First-principles data

Task: estimate the r²SCAN molecular dynamics result for one impact of a neutral 12 eV H atom on bare Si(100), with buckled dimers (p(2×2)) (incident along the normal, on a line that passes 1.79 Å from Si at the top and 0.84 Å from Si 1.4 Å below the top, slab at 0 K, depths below the host's highest atom, negative above it) (remark: the slab is thin for this impact; one trajectory, not a mean).
Answer: depth of the incident particle at 7.4 fs 0.97 Å, depth of the incident particle at 8 fs 1.20 Å, depth of the incident particle at 17.2 fs 4.48 Å, depth of the incident particle at 26.5 fs 8.16 Å, depth of the incident particle at 34.7 fs 11.33 Å and depth of the incident particle at 44.3 fs 14.98 Å